Simulation summary

Formula	Symmetry	System	Theory	Remark	Result
hexagonal CaCd5	P6/mmm	-	MS-B86bl	-	formation energy -0.20 eV per atom
orthorhombic SnGe	Imm2	sheared by +2.25% between the [010] and [100] axes	r2SCAN meta-GGA	without LO-TO splitting	ω_max(Γ) 250 cm^-1
orthorhombic RhGaS	Pmn21	-1% uniaxial deformation along [010]	AM05	-	volume 15.8 A^3/atom
trigonal ZrSn2S3Se3	P3m1	-	DFT-LDA	-	volume 23.1 A^3/atom
monoclinic Cs2K3NaH4Cl2	C2	-	r2SCAN+D4	-	formation energy -0.91 eV per atom
InSbTe2	P4/mmm	-	r2SCAN meta-GGA	-	volume 30.9 A^3/atom
tetragonal BiSO	I4/mmm	-	BEEF-vdW	-	formation energy -0.87 eV per atom
tetragonal Ni5PdCu2	I4/mmm	-	DFT (PBEsol)	-	formation energy 0.05 eV per atom
monoclinic Ca2MgSe3	Cc	-	r2SCAN meta-GGA	-	unit-cell parameter a 7.736 Å; b-axis length 13.61 Å; cell length c 7.660 Å; D_calc 2.954 g cm⁻³; average nearest-neighbor distance ⟨dNN⟩ 2.667 Å; interaxial angle β in the conventional cell 107.9 degrees
orthorhombic Cs2KRbAu4Se4	Imm2	+2% uniaxial deformation along [100]	r2SCAN meta-GGA	-	unit-cell parameter a 7.134 Å; b-axis length 13.75 Å; cell length c 8.602 Å; D_calc 5.882 g cm⁻³; average nearest-neighbor distance ⟨dNN⟩ 2.803 Å; shortest Se–neighbor distance in the first coordination shell 2.432 Å
tetragonal SrTa2Pt2	I4/mmm	-	PET-OMat-S (machine-learned potential)	without LO-TO splitting	ω_max(Γ) 179 cm^-1
trigonal InGa3P2As2	P3m1	2 GPa	vdW-DF2	-	lowest optical-branch frequency at the BZ center (negative for an imaginary mode) 40.66 cm^-1